{"formula": "RaAl2Br6 (radium aluminum bromide)", "sg": "R3, No. 146", "case": "constrained to the RaGa2Br6 lattice", "xc": "r²SCAN+D3(BJ)", "mean distance to the nearest neighbour [Å]": 2.474, "mean distance from the Al site to its 4 nearest neighbours [Å]": 2.405}
{"formula": "HfWGa4", "sg": "F-43m", "xc": "r²SCAN", "mean distance to the nearest neighbour [Å]": 2.693, "lattice constant a [Å]": 7.205, "mean distance from the Ga site to its 6 nearest neighbours [Å]": 2.547}
{"formula": "Al1 Br1 Cu1 Ga1 S3", "sg": "Cm, No. 8", "case": "applied [001]–[010] shear of +1.5%", "xc": "r²SCAN", "mean distance to the nearest neighbour [Å]": 2.264, "shortest distance from Al to its first shell of neighbours [Å]": 2.255, "longest distance from Al to its first shell of neighbours [Å]": 2.300}
{"formula": "BaZnAsH", "sg": "P3m1", "case": "on the lattice of BaZnPH", "xc": "r²SCAN", "mean distance to the nearest neighbour [Å]": 2.102, "mean distance from the As site to its 3 nearest neighbours [Å]": 2.481}
{"formula": "Sc2Ti4C3 (scandium titanium carbide)", "sg": "C2/m, No. 12", "case": "constrained to the Zr4Sc2C3 lattice", "xc": "r²SCAN", "mean distance to the nearest neighbour [Å]": 2.214, "mean distance from the Ti site to its 3 nearest neighbours [Å]": 2.175}
{"formula": "arsenopyrite-type IrN2", "case": "+1.5% axial strain along [100] at fixed cross-section", "xc": "HSE", "mean distance to the nearest neighbour [Å]": 1.623, "shortest distance from N to its first shell of neighbours [Å]": 1.419, "longest distance from N to its first shell of neighbours [Å]": 1.419}
{"formula": "WMo2", "sg": "Fd-3m", "xc": "r²SCAN", "mean distance to the nearest neighbour [Å]": 2.725, "lattice constant a [Å]": 7.288, "mean distance from the Mo site to its 6 nearest neighbours [Å]": 2.577}
{"formula": "YCo2BSi", "sg": "I4mm", "case": "on the lattice of ScCo2BSi", "xc": "r²SCAN", "mean distance to the nearest neighbour [Å]": 2.216, "mean distance from the Y site to its 16 nearest neighbours [Å]": 2.827}